Compound & Space group & System & Theory & Electron affinity [eV] \\
\hline
alpha-Li2IrO3 & C2/m & (010) surface, 12.6 Å film & DFT (PBEsol) & 5.14 \\